DFT results

MS-B86bl run on La2Rh4AuAs3 (P-4m2), neutral Rh interstitial, 30-atom cell, from the pure elements (remark: doubtful: it includes the strain energy of another functional's geometry) finished: ΔE_f = 1.8 eV
r²SCAN+rVV10 run on MoTaSe2Te2 (P3m1), neutral V_Mo defect (next to 3 Se and 3 Te), 36-atom cell, μ_i = μ_i(pure element) (remark: doubtful: it includes the strain energy of another functional's geometry) finished: ΔE_f = 3.8 eV
r²SCAN+SOC run on Zn3CuHf4 (P4/mmm), neutral V_Zn defect (site 1 of 2), 32-atom cell, μ_i = μ_i(pure element) (remark: doubtful: it includes the strain energy of another functional's geometry) finished: ΔE_f = 1.9 eV
HSE06 run on IrNaRbF6 (P312), neutral H_i defect, 27-atom cell, μ_i = μ_i(pure element) (remark: doubtful: it includes the strain energy of another functional's geometry) finished: ΔE_f = 0.1 eV
LDA run on NbWS2Se2 (Cm), neutral Cu interstitial, 24-atom cell, from the pure elements (remark: doubtful: it includes the strain energy of another functional's geometry) finished: ΔE_f = -0.2 eV
LDA run on Co2Ru7Mo (Cm), neutral V_Ru defect (site 7 of 7), 30-atom cell, μ_i = μ_i(pure element) (remark: doubtful: it includes the strain energy of another functional's geometry) finished: ΔE_f = 2.9 eV
PBEsol run on ordered Hf0.5Zr0.5As0.5P0.5 (P-6m2), neutral Hf_Zr defect, 32-atom cell, μ_i = μ_i(pure element) finished: ΔE_f = 0.3 eV
TM run on SrPt3Ga2 (P6/mmm), neutral Sr vacancy, 36-atom cell, from the pure elements (remark: doubtful: it includes the strain energy of another functional's geometry) finished: ΔE_f = 3.7 eV
PBEsol run on Zr5Si3N (P-31m), neutral V_N defect, 54-atom cell, μ_i = μ_i(pure element) finished: ΔE_f = 3.3 eV
PBEsol run on RuTa15 (Pm-3m), neutral V_Ta defect (site 1 of 4), 32-atom supercell, Ru-rich conditions (remark: doubtful) finished: ΔE_f = 3.6 eV
optB88-vdW run on AlTa4Ge (I422), neutral Ta_Ge defect, 24-atom cell, μ_i = μ_i(pure element) (remark: doubtful: it includes the strain energy of another functional's geometry) finished: ΔE_f = 2.9 eV
PET-OMat-S (machine-learned potential) run on CoFe6MnB4 (Cmm2), neutral Co_Fe defect (next to 4 B, 1 Co, 7 Fe and 3 Mn), 36-atom cell, μ_i = μ_i(pure element) finished: ΔE_f = 0.1 eV
HSE06+D3(BJ) run on VMoTa2S8 (Pmm2), neutral H_i defect, 24-atom cell, μ_i = μ_i(pure element) (remark: doubtful: it includes the strain energy of another functional's geometry) finished: ΔE_f = 0.0 eV
PBEsol run on magnesium monoxide (Ibam), neutral H_i defect, 48-atom supercell, Mg-rich conditions finished: ΔE_f = 1.9 eV
LAK run on ordered Ge0.75Si0.25 (Cmcm), neutral Si_Ge defect (next to 4 Ge), 32-atom supercell, Ge-rich conditions (remark: doubtful: it includes the strain energy of another functional's geometry) finished: ΔE_f = -0.2 eV
HSE06 run on ScNi4Cu (F-43m), neutral Sc vacancy, 24-atom cell, from the pure elements (remark: doubtful: it includes the strain energy of another functional's geometry) finished: ΔE_f = 5.3 eV
r2SCAN run on Al4Pd3Y2Mg (P-4m2), neutral V_Al defect (site 3 of 3), 30-atom cell, μ_i = μ_i(pure element) finished: ΔE_f = 0.7 eV
r²SCAN+SOC run on PtRh2 (Pnma), neutral V_Rh defect (site 1 of 2), 24-atom supercell, Rh-rich conditions (remark: doubtful: it includes the strain energy of another functional's geometry) finished: ΔE_f = 1.3 eV
r²SCAN+rVV10 run on Co12MoNb2Ta (I4mm), neutral Ta_Co defect (site 1 of 4), 32-atom cell, μ_i = μ_i(pure element) finished: ΔE_f = 1.1 eV
SevenNet-0 (machine-learned potential) run on ordered Cd0.4Zn0.6S0.4Se0.6 (Imm2), neutral Zn_i defect, 30-atom cell, μ_i = μ_i(pure element) finished: ΔE_f = 1.4 eV
PBEsol run on vacancy-ordered double perovskite cesium hexachlorotellurate(IV), neutral Te_Cl defect, 36-atom cell, μ_i = μ_i(pure element) finished: ΔE_f = 2.8 eV
LDA run on SnGeSi6 (Pmm2), neutral Si vacancy (site 3 of 6), 32-atom cell, from the pure elements (remark: doubtful: it includes the strain energy of another functional's geometry) finished: ΔE_f = 2.0 eV
SevenNet-0 (machine-learned potential) run on CsH5P2O8 (P-1), neutral V_O defect (site 7 of 8), 32-atom cell, μ_i = μ_i(pure element) finished: ΔE_f = 3.5 eV
BEEF-vdW run on AgSrBaSb (F-43m), neutral Sr_Sb defect, 32-atom cell, μ_i = μ_i(pure element) (remark: doubtful: it includes the strain energy of another functional's geometry) finished: ΔE_f = 3.9 eV
r2SCAN run on WNbTiN3 (P3m1), neutral Nb_W defect, 24-atom cell, μ_i = μ_i(pure element) finished: ΔE_f = -2.0 eV
r²SCAN+D3(BJ) run on W3TaS5Se3 (Pm), neutral V_S defect (site 2 of 5), 24-atom cell, μ_i = μ_i(pure element) finished: ΔE_f = 3.9 eV
MACE-MPA-0 (machine-learned potential) run on Y2CN2O2 (P63/mmc), neutral O interstitial, 42-atom cell, from the pure elements finished: ΔE_f = 0.1 eV
PBEsol run on Ru3PtNi3Ge4 (P3m1), neutral Ru-on-Ge antisite (8-fold site), 33-atom cell, from the pure elements finished: ΔE_f = 2.0 eV
PET-OMat-S+D3(BJ) (machine-learned potential) run on RbC (Pnma), neutral He interstitial, 32-atom cell, Rb-rich finished: ΔE_f = 0.0 eV
HSE06 run on ordered Mg1.5Zn0.5SnO4 (Imm2), neutral Mg_i defect, 28-atom cell, μ_i = μ_i(pure element) finished: ΔE_f = 2.3 eV
r2SCAN run on GeSi7 (P-4m2), neutral Ge vacancy, 64-atom cell, Ge-rich finished: ΔE_f = 3.9 eV
r2SCAN run on IrCr3Hf2 (P63/mmc), neutral V_Hf defect, 36-atom cell, μ_i = μ_i(pure element) finished: ΔE_f = 4.3 eV